We ran HSE06 on RbNa2AuS2 (No. 15) and found that its energy above competing phases is -1 meV/atom.
When Rb2SmScTe4 (No. 166) is calculated with r2SCAN+rVV10, the energy above competing phases is 24 meV/atom.
When UPtAs (No. 164) is calculated with r2SCAN, the energy above competing phases is -17 meV/atom and the states at Fermi level is 0.62 per eV per atom.
We ran r2SCAN+U on Ac2NiCoO6 (No. 123) and found that its energy above competing phases is 6 meV/atom and its states at Fermi level is 0.09 per eV per atom.
We ran r2SCAN+U on MnFeF8 (No. 44) and found that its energy above competing phases is 37 meV/atom.
When NiFeOF3 (C2/m) is calculated with r2SCAN+rVV10, the energy above competing phases is 40 meV/atom.
When Ca8Mg8Ti3Si5O32 (No. 6) is calculated with r2SCANh, the energy above competing phases is 36 meV/atom.
We ran r2SCAN+rVV10 on Mn2CoH5Se (No. 107) and found that its energy above competing phases is 23 meV/atom.
When SrCaFe2O5 (C2) is calculated with r2SCAN+U, the energy above competing phases is 0 meV/atom.
When KMn3CuP3 (P4/nmm) is calculated with r2SCAN, the energy above competing phases is 4 meV/atom.
When RbNaLi4Sb2 (R-3m) is calculated with r2SCAN, the energy above competing phases is 22 meV/atom.
We ran r2SCAN+rVV10 on Rb2Tl8S5 (No. 1) and found that its energy above competing phases is 25 meV/atom.
When NaUOsO6 (No. 4) is calculated with r2SCAN, the energy above competing phases is 44 meV/atom.
When monazite-type CaSO4 (No. 14) is calculated with r2SCAN, the energy above competing phases is 28 meV/atom.
When ZnAu2RhO4 (P2/m) is calculated with r2SCAN, the energy above competing phases is -11 meV/atom and the states at Fermi level is 0.56 per eV per atom.
We ran r2SCAN+rVV10 on CdZnBe2Te4 (No. 121) and found that its energy above competing phases is 40 meV/atom.
We ran r2SCAN on Sc3Ni2CuAl3 (No. 174) and found that its energy above competing phases is -13 meV/atom.
We ran r2SCAN+rVV10 on Cr5O9Cl6 (No. 146) and found that its energy above competing phases is 83 meV/atom.
When ZrCo2Be2 (I4/mmm) is calculated with r2SCAN, the energy above competing phases is 66 meV/atom and the states at Fermi level is 0.23 per eV per atom.
We ran r2SCAN on KAlICl3 (No. 33) and found that its energy above competing phases is 19 meV/atom.
We ran r2SCAN on Zn2Ni3Co2Se7 (No. 5) and found that its energy above competing phases is 67 meV/atom.
When RbZnP3O9 (No. 146) is calculated with r2SCAN, the energy above competing phases is 89 meV/atom and the cohesive energy is 4.94 eV/atom.
We ran r2SCAN on Mn2Ir2Al (No. 139) and found that its energy above competing phases is 28 meV/atom and its states at Fermi level is 0.24 per eV per atom.
We ran r2SCAN on Cd2Ti4N3 (No. 164) and found that its energy above competing phases is 20 meV/atom and its states at Fermi level is 0.55 per eV per atom.
We ran r2SCAN on MnFeO3 (P1) and found that its energy above competing phases is 20 meV/atom, its cohesive energy is 5.14 eV/atom and its states at Fermi level is 0.10 per eV per atom.
We ran r2SCAN on K2Na3Cd5O5F5 (No. 99) and found that its energy above competing phases is 62 meV/atom.
When (C2H6SBr)2(TeBr6) (No. 2) is calculated with r2SCAN+D4, the energy above competing phases is 20 meV/atom.
When Th2Pd5In4 (R3m) is calculated with r2SCAN, the energy above competing phases is 41 meV/atom and the states at Fermi level is 0.57 per eV per atom.
We ran r2SCAN on AlAsO4 (P2/c) and found that its energy above competing phases is 33 meV/atom.
We ran r2SCAN on Pa8Ni6In (No. 148) and found that its energy above competing phases is 49 meV/atom and its states at Fermi level is 1.19 per eV per atom.
When KLi6AsSe2 (No. 129) is calculated with r2SCAN, the energy above competing phases is 32 meV/atom and the cohesive energy is 2.97 eV/atom.
We ran r2SCAN+D4 on (C6H2O2Cl2)(Br2) (No. 2) and found that its energy above competing phases is 301 meV/atom.